With DFT-LDA, we obtain for ordered In0.5Al0.5P0.5Sb0.5 (space group Pmm2, #25) a V/N of 26.5 Å3/atom.
Calculations on Ta2WTi2 (space group I4mm, #107) with GGA-PBEsol yield a ρλ along the c-axis of 9.419 10⁻¹⁶ Ω m².
Calculations on CdSn3TeSSe2 (space group Amm2, #38) (on the lattice of CdZn3TeSSe2) with HSE yield a theoretical energy gap of 0.00 eV.
With optB88-vdW, we obtain for VTaNbIr (space group F-43m) (remark: without LO-TO splitting) a highest phonon wavenumber at q = 0 (without LO–TO splitting) of 225 cm⁻¹.
Calculations on AgGaSnS4 (space group I-4, #82) with HSE (remark: doubtful: it includes the strain energy of another functional's geometry) yield an E_f of -0.54 eV/atom.
Calculations on BaNi2Sn2O7 (space group I4/mmm, #139) with SevenNet-0 (machine-learned potential) (remark: not the ground state) yield a C44 of 60.93 GPa, a Hill-averaged Poisson ratio of 0.312, a polycrystalline P-wave velocity of 6.028 km/s, an isotropic aggregate VS of 3.150 km/s and a θD from the mean sound velocity of 449.1 K.
Calculations on In4BAs5 (space group Imm2, #44) with SevenNet-l3i5 (machine-learned potential) yield an E_f of -0.08 eV/atom.
With DFT-LDA, we obtain for PdC2 (space group Pa-3, #205) (on the lattice of PdN2) a mean density of states in a window of roughly ±0.4 eV centred on EF of 0.297 states/eV per atom.
Calculations on ordered YSc0.5In0.5N2 (space group P4/mmm, #123) (-1.5% biaxial strain in the (001) plane) with GGA-PBEsol yield a lowest zone-centre optic mode frequency (negative when imaginary) of -221.6 cm⁻¹.
With DFT-LDA, we obtain for ordered AlSi0.5Ge0.5P (space group Cm, #8) a V/N of 20.6 Å3/atom.
With GW (G0W0@PBEsol), we obtain for Sc2O2S (space group P-3m1, #164) (-4.5% uniaxial strain along [0001]) a theoretical min. direct gap of 4.386 eV.
With rSCAN, we obtain for Cu2HgSnSe2Te2 (space group Fmm2, #42) a theoretical energy gap of 0.00 eV.
Calculations on KRb2VO4 (space group I-42m) (at 2.5 GPa) with HSE yield a theoretical energy gap of 5.32 eV.
With HISS, we obtain for Sc5Co4Ni (space group P4/mmm) a theoretical energy gap of 0.00 eV.
Calculations on RbSiH2 (space group C2, #5) (+2% biaxial strain in the (100) plane, other dimensions held) with WC yield a theoretical min. direct gap of 2.264 eV.
Calculations on Ta2Pd3Ag (space group P4mm, #99) with BEEF-vdW yield a V/N of 16.7 Å3/atom.
With rev-vdW-DF2, we obtain for Zr3Pd4Sb4 (space group I-42m, #121) an E_f of -0.67 eV/atom.
With r²SCAN+D4, we obtain for ordered K0.5Na0.5Mg0.25Zn0.75P (space group Fmm2, #42) a V/N of 21.3 Å3/atom.
Calculations on Li2Bi2O2SSe (space group P4mm, #99) with r²SCAN+D3(BJ) yield a V/N of 16.7 Å3/atom.
Calculations on fluorite-type CoSi2 (space group Fm-3m) with DFT-LDA yield a lowest zone-centre optic mode frequency (negative when imaginary) of 344.6 cm⁻¹.
With HSEsol, we obtain for ordered Ti2BiSb2.5As0.5 (space group Amm2, #38) (-1.2% biaxial strain in the (010) plane) a theoretical energy gap of 0.00 eV.
With DFT-LDA, we obtain for Li2PdCu9 (space group P-3m1, #164) a theoretical energy gap of 0.00 eV.
Calculations on Eu2Ag2Al (space group Immm, #71) with GGA-PBEsol (remark: doubtful) yield a c of 9.198 angstrom.
With HSE, we obtain for MgSc2In (space group Pmmm, #47) a θD from the mean sound velocity of 384.1 K.
With HISS+SOC, we obtain for BeGaAlTe4 (space group I-4, #82) (+1.6% biaxial strain in the (001) plane, other dimensions held) a theoretical min. direct gap of 2.436 eV, a strain energy per atom of 4.114 meV/atom and a mean in-plane stress σ∥ (positive = tensile) of 1.387 GPa.
Calculations on HfSn2 (space group Cmcm, #63) (-0.75% biaxial strain in the (001) plane) with HSE yield a lowest zone-centre optic mode frequency (negative when imaginary) of 63.30 cm⁻¹.
With r²SCAN+D4, we obtain for Cu8Se3O (space group F-43m, #216) a V/N of 20.2 Å3/atom.
Calculations on PbLaAuSeTe2 (space group Cmcm, #63) with PET-OMAD-S (machine-learned potential) yield a V/N of 28.4 Å3/atom.
Calculations on MgZrN2 (space group R-3m, #166) with GGA-PBEsol (remark: without LO-TO splitting) yield a highest phonon wavenumber at q = 0 (without LO–TO splitting) of 627 cm⁻¹.
Calculations on RbCuSe (space group P-6m2) with SevenNet-l3i5 (machine-learned potential) yield a bulk modulus B0 of 35 GPa.
With HSE, we obtain for AgCdAsO4 (space group I-4, #82) a theoretical min. direct gap of 2.911 eV.
Calculations on Zr2NbSb (space group Ama2, #40) with SevenNet-0 (machine-learned potential) yield a lowest zone-centre optic mode frequency (negative when imaginary) of 82.40 cm⁻¹.